First-principles data

At the RPBE//rev-vdW-DF2 level, the Langmuir–Hinshelwood step cyclo[C(CHCH2)CHCHCHCH](a) + O(a) → cyclo[C(CHCH)CHCHCHCH](a) + OH(a) over Ru(0001) (remark: not checked against measurements) shows a reaction energy (each species adsorbed separately) of 0.58 eV. According to optB88-vdW//rev-vdW-DF2, CCO* → C2* + O* on Mo(111) (remark: not checked against measurements) has a reaction energy (each species adsorbed separately) of -1.12 eV. At the r2SCAN+rVV10//rev-vdW-DF2 level, Ti(NH)I2* → Ti(HI)NI* on N/Ti-terminated TiN(100) (remark: this method puts whole depositions too far uphill) shows a reaction energy (each species adsorbed separately) of 2.75 eV. At the rev-vdW-DF2 level, the reaction BF3* → BF2* + F* on Rh(211) (remark: not checked against measurements) shows a reaction energy (each species adsorbed separately) of 0.27 eV. According to PBE0-D3(BJ) on r2SCAN+rVV10 geometries, the reaction Si-O + NH3 → Si-NH2 + H-O of one molecule with one Si-O bond in methyl-terminated OSG (SiCOH) with Me/Si = 1.0 (Si22C22O33H66 cell) (lowest value found among bonds of this type) (remark: the same calculation in r2SCAN+rVV10 missed its lab check on reaction energies; the glass is a bond-switching model) has a reaction energy (from the free gas and the empty glass, negative if favourable) of -0.13 eV. At the optB88-vdW//rev-vdW-DF2 level, the reaction TiBr4* + SiCl3* → TiBr3* + SiBrCl3* on Si-terminated C49-TiSi2(021) (axes a < c < b) (remark: this method puts whole depositions too far uphill; the surface itself rearranges) shows a reaction energy (each species adsorbed separately) of -0.14 eV. At the r2SCAN+rVV10//rev-vdW-DF2 level, cyclo[CCCHCHCHCH]* + * → cyclo[CCCCHCHCH]* + H* over Ir(111) (remark: not checked against measurements) shows a reaction energy (each species adsorbed separately) of 0.60 eV. At the RPBE//r2SCAN+rVV10 level, the reaction H* + H* → H2(g) (recombinative desorption) at neighbouring atoms of two dimers in one row (Ge-H and Ge-H) on H:Ge(001)-2×1 with one C atom paired with the first atom in its dimer (surface cell area 2.56 nm²) (remark: not checked against measurements) shows a reaction energy (to the separated products) of 1.02 eV, a reaction energy (to the adsorbed products, before desorption) of 1.05 eV and a desorption energy of the gaseous product of -0.03 eV.